First-principles data

Formula  Space group  Functional  Result
Fe₃Ge₂Zn  P6/mmm, No. 191  PBEsol  density 7.510 g/cm³; mean distance to the nearest neighbour 2.436 Å; lattice constant a 4.964 Å; lattice constant c 3.918 Å; mean distance from the Zn site to its 6 nearest neighbours 2.482 Å
Dy₂O₂Sb  I4/mmm, No. 139  PBEsol  density 8.378 g/cm³; mean distance to the nearest neighbour 2.456 Å; lattice constant a 3.811 Å; lattice constant c 13.07 Å; mean distance from the Dy site to its 4 nearest neighbours 2.207 Å
Mg2SiSe4  P-3m1  HSE06  density 3.997 g/cm³; mean distance to the nearest neighbour 2.402 Å; lattice constant a 7.754 Å; lattice constant c 6.264 Å; mean distance from the Se site to its first shell of neighbours 2.285 Å
ordered Ga₀.₅In₀.₅Bi  Ama2, No. 40  PBEsol  density 7.227 g/cm³; mean distance to the nearest neighbour 2.778 Å; lattice constant a 9.303 Å; lattice constant b 9.205 Å; lattice constant c 12.93 Å; mean distance from the In site to its 4 nearest neighbours 2.890 Å
GaLuSn₂  P4/nmm, No. 129  r2SCAN  density 8.769 g/cm³; mean distance to the nearest neighbour 3.026 Å; lattice constant a 4.389 Å; lattice constant c 9.478 Å; mean distance from the Ga site to its 12 nearest neighbours 3.086 Å
IrPdSr  Imma, No. 74  r2SCAN  density 10.94 g/cm³; mean distance to the nearest neighbour 2.829 Å; lattice constant a 5.207 Å; lattice constant b 5.610 Å; lattice constant c 8.027 Å; mean distance from the Pd site to its 6 nearest neighbours 2.784 Å
Hg₃Pb₂S₂Te₃  Cm, No. 8  r2SCAN  density 7.248 g/cm³; mean distance to the nearest neighbour 2.712 Å; lattice constant a 22.33 Å; lattice constant b 4.421 Å; lattice constant c 6.808 Å; β of the conventional cell 93.97 °
CoNi₆Rh  P4/mmm, No. 123  PBEsol  density 9.803 g/cm³; mean distance to the nearest neighbour 2.456 Å; lattice constant a 4.985 Å; lattice constant c 3.503 Å; mean distance from the Rh site to its 12 nearest neighbours 2.508 Å